First-principles data

transition-state theory on r2SCAN+rVV10 gives the reaction HfCl4 → HfCl3* + Cl* on F-terminated amorphous HfO₂ (6.7 F nm⁻²) (1.19 nm² cell, gas at 10 Pa) (remark: this method missed its lab check on sticking probabilities; a lower path may exist; an unconfirmed saddle; includes a rearrangement of the surface; one patch of a glass that a learned potential made; the saddle may be that of another motion; the slab has a lower form; with estimated vibrations) a k_B T² d ln k/dT for the reaction from the adsorbed state at 250 °C of 0.52 eV, a log10(A / s⁻¹) for the reaction from the adsorbed state at 250 °C of 12.8, a log10(k/s⁻¹) from the adsorbed state at 250 °C of 7.7 and a log10(r_fwd / s⁻¹) per site at 250 °C, reverse reaction neglected of 4.1.